[LDA] HfVN2 (space group P-6), on the lattice of NbVN2: density of states within about 0.4 eV of the Fermi level = 0.578 states/eV per atom
[PET-OMAD-S (machine-learned potential)] WScMg2O6 (space group No. 146): shear modulus (Hill average) = 80.60 GPa, Young's modulus (Hill average) = 207.9 GPa, elastic constant C11 = 280.3 GPa, elastic constant C12 = 126.3 GPa, elastic constant C13 = 109.8 GPa, elastic constant C33 = 240.6 GPa
[SCAN+rVV10] BiZnLiF6 (space group No. 143): calculated band gap = 5.2 eV
[PBEsol] BiSb5O8S (space group P1): mean distance from Sb to its 5 nearest neighbours = 2.293 Å